Simulation summary

formula  space group  functional  calculated minimum vertical gap between the valence and conduction bands [eV]
cubic lithium silver telluride (LiAgTe)  F-43m  HSE06  1.64